Computed values

Sc4Ag2AuAl (R-3m, no. 166)
functional: hybrid DFT (HSE06)
bulk modulus: 91 GPa

Cd3Pb4S3Se4 (R3m, no. 160)
functional: DFT-LDA
remark: doubtful: it includes the strain energy of another functional's geometry
formation energy: -0.60 eV per atom

Hf2SnSe6 (C2/m, no. 12)
functional: rev-vdW-DF2
formation energy: -0.97 eV per atom

ScV2 (P6/mmm, no. 191), biaxial ε∥ = +1%, (0001) plane
functional: DFT (r2SCAN)
density of states within about 0.2 eV of the Fermi level: 0.804 states/eV per atom
mean Fermi velocity: 3.217 10⁵ m/s
energy relative to the unstrained cell: 2.590 meV/atom
mean in-plane stress, positive in tension: 2.481 GPa

Mo2WSi3C6 (P3m1, no. 156)
functional: DFT (PBEsol)
formation energy: 0.18 eV per atom

C8H7BrO2 (P-1, no. 2), under 6 GPa pressure
functional: HSE06+D3(BJ)
computed band gap: 2.96 eV

Nb2PtPd3 (Pmm2), +1.5% biaxial strain in the (100) plane
functional: DFT (r2SCAN)
density of states within about 0.2 eV of the Fermi level: 0.593 states/eV per atom
energy relative to the unstrained cell: 8.156 meV/atom
mean in-plane stress, positive in tension: 5.614 GPa

CoPtNi2 (P4/mmm, no. 123)
functional: EAM (force field)
shear modulus (Hill average): 63.53 GPa
Young's modulus (Hill average): 172.7 GPa
elastic constant C11: 251.6 GPa
elastic constant C12: 183.5 GPa
elastic constant C13: 180.4 GPa
elastic constant C33: 244.3 GPa

Sc3Ni2Zn (P4/mmm, no. 123)
functional: PET-OMat-S (machine-learned potential)
elastic constant C44: 47.60 GPa
Poisson's ratio (Hill average): 0.308
longitudinal speed of sound in a polycrystal: 5.264 km/s
transverse speed of sound in a polycrystal: 2.774 km/s
elastic Debye temperature: 360.6 K

VCo5Al2 (R-3m)
functional: MACE-MPA-0 (machine-learned potential)
remark: without LO-TO splitting
highest zone-center phonon frequency: 328 cm⁻¹

zinc-blende BeS
functional: DFT (PBEsol)
hole mass (harmonic mean over directions): 0.452 m_e

V2P (Pnma, no. 62)
functional: AM05
density of states within about 0.4 eV of the Fermi level: 0.814 states/eV per atom

Rb2TlTb3S6 (C2/m, no. 12), under 0.5 GPa pressure
functional: HISS
net magnetic moment: 1.50 μB per atom

Nb2Pt2GeSi (Pmc21, no. 26)
functional: PET-OMat-S (machine-learned potential)
bulk modulus: 204 GPa

chalcopyrite LiGaTe2 (I-42d, no. 122)
functional: DFT (PBEsol)
volume: 29.4 Å³ per atom

Ti3Mo4 (I4/mmm, no. 139)
functional: DFT (r2SCAN)
elastic constant C33: 266.7 GPa
elastic constant C44: 65.24 GPa
Poisson's ratio (Hill average): 0.307
longitudinal speed of sound in a polycrystal: 6.053 km/s
transverse speed of sound in a polycrystal: 3.196 km/s
elastic Debye temperature: 422.4 K